compound; case; functional; remark; result
bare Ru(0001); "reaction C6H13S* → C6H13* + S* at a full inhibitor layer of hexanethiol (bound by HexSH → C6H13S* + ½ H2; 5.7 per nm²), 1.57 nm² cell"; transition-state theory on optB88-vdW//r2SCAN+rVV10; r2SCAN+rVV10 missed its lab check on layers' densities and losses; "Arrhenius activation energy of the forward reaction (250 °C) 0.63 eV; log10 of the rate constant of the forward reaction in s⁻¹ (250 °C) 7.2; log10 of the forward rate per site in s⁻¹, ignoring the reverse reaction (250 °C) 7.2"
a-Al₂O₃ with an OH site density of 7.2 sites/nm²; "reaction C4H11O3Si* + H* → C4H10 + H2O3Si* at a full inhibitor layer of butyltrihydroxysilane (bound by Si(nBu)(OH)3 + OH* → SiC4H11O3* + H2O; 3.6 per nm²), A = 1.11 nm² per cell"; transition-state theory on optB88-vdW//r2SCAN+rVV10; "r2SCAN+rVV10 missed its lab check on layers' densities and losses; a higher saddle may lie on the way; one patch of a glass that a learned potential made; the slab has a lower form"; "Arrhenius activation energy of the forward reaction (250 °C) 1.85 eV; log10 of the rate constant of the forward reaction in s⁻¹ (250 °C) -5.2; log10 of the reverse rate constant in s⁻¹ (250 °C) -11.1"
W(110) (clean surface); "reaction C2H5O* → C2H5* + O* at a full inhibitor layer of ethanol (bound by EtOH → C2H5O* + ½ H2; 6.7 per nm²), A = 1.48 nm² per cell"; transition-state theory on r2SCAN+rVV10; "this method missed its lab check on layers' densities and losses; a lower path may exist"; "Arrhenius activation energy of the forward reaction (250 °C) 0.73 eV; log10 of the prefactor of the forward reaction in s⁻¹ (250 °C) 13.4; log10 of the rate constant of the forward reaction in s⁻¹ (250 °C) 6.3"
a-SiO₂ with an OH site density of 4.1 sites/nm²; "reaction C2H2N3* + H* → triazole at a full inhibitor layer of 1,2,4-triazole (bound by triazole + OH* → C2H2N3* + H2O; 3.4 per nm²), A = 1.45 nm² per cell"; transition-state theory on HSE06-D3(BJ)//r2SCAN+rVV10; "r2SCAN+rVV10 missed its lab check on layers' densities and losses; a lower path may exist; one patch of a glass that a learned potential made; the products lie above the transition state; the slab has a lower form"; "Arrhenius activation energy of the forward reaction (250 °C) 0.97 eV; log10 of the rate constant of the forward reaction in s⁻¹ (250 °C) 3.2"
NH₂/NH-terminated amorphous Si₃N₄ (4.3 NH₂/nm², 4.3 NH/nm²); "reaction C7H5O2* + H* → PhCOOH at a full inhibitor layer of benzoic acid (bound by PhCOOH + NH2* → C7H5O2* + NH3; 4.3 per nm²), A = 1.16 nm² per cell"; transition-state theory on r2SCAN+rVV10; "this method missed its lab check on layers' densities and losses; its edge-sharing tetrahedra may be unusually reactive; one patch of a glass that a learned potential made; the saddle may be that of another motion; the slab has a lower form"; "Arrhenius activation energy of the forward reaction (250 °C) 2.51 eV; log10 of the prefactor of the forward reaction in s⁻¹ (250 °C) 13.8; log10 of the rate constant of the forward reaction in s⁻¹ (250 °C) -10.4"
a-HfO₂ with an OH site density of 6.7 sites/nm²; "reaction CH3O3S* + H* → MeSO3H at a full inhibitor layer of methanesulfonic acid (bound by MeSO3H + OH* → CH3SO3* + H2O; 4.2 per nm²), A = 1.19 nm² per cell"; transition-state theory on HSE06-D3(BJ)//r2SCAN+rVV10; "r2SCAN+rVV10 missed its lab check on layers' densities and losses; a higher saddle may lie on the way; one patch of a glass that a learned potential made"; "Arrhenius activation energy of the forward reaction (250 °C) 1.30 eV; log10 of the rate constant of the forward reaction in s⁻¹ (250 °C) 1.5"
Cu₂O(100) slab with 5.6 bridge-bonded OH per nm² (native Cu oxide model); "reaction C6H11O* + H* → C6H12O at a full inhibitor layer of 3-hexyne (bound by hexyne + H* → C6H11*; 2.8 per nm²), A = 1.43 nm² per cell"; transition-state theory on HSE06-D3(BJ)//r2SCAN+rVV10; r2SCAN+rVV10 missed its lab check on layers' densities and losses; "Arrhenius activation energy of the forward reaction (250 °C) 1.52 eV; log10 of the rate constant of the forward reaction in s⁻¹ (250 °C) -2.4; log10 of the reverse rate constant in s⁻¹ (250 °C) 12.9; Arrhenius activation energy of desorption of the gaseous product (250 °C) 1.44 eV; log10 of the rate constant of desorption of the gaseous product in s⁻¹ (250 °C) 5.3"